DFT results

compound	case	method	remark	result
amorphous InGaZnO<sub>4</sub> with a low mass density of 5.24 g cm⁻³	Ga atom (bonded to 5 O; to 4 O without the defect; 3.39 Å from the defect) at an O vacancy holding two H (charge +2; as one H on metal and a hydroxyl; the missing O was bonded to 2 In and 2 Zn; nearest metals In at 2.0 Å, In at 2.2 Å, Zn at 2.2 Å, Zn at 2.3 Å and Ga at 3.4 Å)	HSE06 on r2SCAN geometries	such values missed their lab check; a learned potential made the glass	nuclear quadrupole coupling constant C_Q of ⁷¹Ga 23.2 MHz
amorphous Ga2O3	Ga atom (bonded to 5 O; 2.69 Å from the defect) at an O vacancy (charge +2; the missing O was bonded to 3 Ga; nearest metals Ga at 2.2 Å, Ga at 2.3 Å, Ga at 2.7 Å, Ga at 3.3 Å and Ga at 3.8 Å)	r2SCAN meta-GGA	such values missed their lab check; a learned potential made the glass	nuclear quadrupole coupling constant C_Q of ⁷¹Ga -7.8 MHz; quadrupolar asymmetry 0.56
amorphous indium gallium zinc oxide with an atomic ratio of In:Ga:Zn = 1:3:2	Ga atom (bonded to 4 O at 1.79 to 1.91 Å), quenched structure 5, no defects	LAK on r2SCAN geometries	such values missed their lab check; a learned potential made the glass	nuclear quadrupole coupling constant C_Q of ⁷¹Ga 22.5 MHz